Computed values

When a neutral interstitial Li atom in RbCrO₃Cl (P2₁/c) (24 atoms per supercell) is calculated with MGGAC, the net magnetic moment of the simulation cell (spin only) is 1 μ_B and the largest single-site spin moment (m_max) is 0.568 μ_B.
When a neutral Ti vacancy (site 2 of 2) in Ti₄SnTe₈ (R3̄m) (26 atoms per supercell) is calculated with vdW-DF2 (remark: doubtful), the net magnetic moment of the simulation cell (spin only) is 0.002 μ_B and the largest single-site spin moment (m_max) is 0.003 μ_B.
We ran PBE0 on a Bi dopant on a Sn site in Ag₂FeSnS₄ (Fmm2) (1 in every 4 substituted) and found that its net magnetic moment of the simulation cell (spin only) is 0.999 μ_B and its largest single-site spin moment (m_max) is 3.632 μ_B.
We ran GGA-PBEsol on a F dopant on an O site in Na₂LaO₆I (R3̄) (1 in every 18 substituted) and found that its net magnetic moment of the simulation cell (spin only) is 1 μ_B and its largest single-site spin moment (m_max) is 0.157 μ_B.
When a neutral B vacancy in Fe₂PdAl₂B₂ (Cmmm) (35 atoms per supercell) is calculated with r2SCAN meta-GGA (remark: doubtful), the net magnetic moment of the simulation cell (spin only) is 12.45 μ_B.
We ran r2SCAN+D3(BJ) on Ge substituting for P in MgSnP2O8 (C2/m) (1 in 6) and found that its net magnetic moment of the simulation cell (spin only) is 1 μ_B and its largest single-site spin moment (m_max) is 0.656 μ_B.
When a S dopant on an O site in MgMnC₂O₆ (R3̄) (1 in every 18 substituted) is calculated with GGA-PBEsol, the net magnetic moment of the simulation cell (spin only) is 15 μ_B and the largest single-site spin moment (m_max) is 4.368 μ_B.
We ran GGA-PBEsol on an In dopant on a Ge site in ordered Mg₁.₅Zn₀.₅GeO₄ (R3̄m) (1 in every 4 substituted) and found that its net magnetic moment of the simulation cell (spin only) is 0.998 μ_B and its largest single-site spin moment (m_max) is 0.166 μ_B.
We ran r2SCAN meta-GGA on neutral antisite Hg on the Mn sublattice in HgMnO₃ (R3̄) (40 atoms per supercell) and found that its net magnetic moment of the simulation cell (spin only) is 1 μ_B and its largest single-site spin moment (m_max) is 2.592 μ_B.
We ran GGA-PBEsol on a neutral H interstitial in Hf4ZrSSe9 (P3m1) (45-atom cell) (remark: doubtful) and found that its net magnetic moment of the simulation cell (spin only) is 0.000 μ_B and its largest single-site spin moment (m_max) is 0.000 μ_B.
When Nb substituting for Zr (site 1 of 3) in HfZr3S7Se (P3m1) (1 in 9) is calculated with r2SCAN+D3(BJ) (remark: doubtful), the net magnetic moment of the simulation cell (spin only) is 0.980 μ_B.
When Co substituting for Cr in Na2ScCrSe4 (P2/m) (1 in 4) is calculated with r2SCAN+rVV10, the net magnetic moment of the simulation cell (spin only) is 11 μ_B and the largest single-site spin moment (m_max) is 3.089 μ_B.
When a neutral Sb vacancy (next to 4 Ga) in InGa₄AlSb₆ (P2) (24 atoms per supercell) is calculated with AM05 (remark: doubtful), the net magnetic moment of the simulation cell (spin only) is 0.000 μ_B and the largest single-site spin moment (m_max) is 0.000 μ_B.
When a neutral Ti vacancy in AgCrTiS₄ (P2/m) (28 atoms per supercell) is calculated with r2SCAN meta-GGA, the net magnetic moment of the simulation cell (spin only) is 10.01 μ_B and the largest single-site spin moment (m_max) is 2.817 μ_B.
When an Ir dopant on a Pt site in Cu3Au-type MnPt₃ (1 in every 24 substituted) is calculated with HSE06 hybrid DFT (remark: doubtful), the net magnetic moment of the simulation cell (spin only) is 39.6 μ_B.
We ran GGA-PBEsol on a Bi dopant on a Te site (site 3 of 3) in BaAg₂SiSTe₃ (P1) (doped with 8.33% bismuth) (remark: doubtful: the moment doesn't fit the electron count, so bands are partly filled on this k-mesh) and found that its net magnetic moment of the simulation cell (spin only) is 0.705 μ_B and its largest single-site spin moment (m_max) is 0.111 μ_B.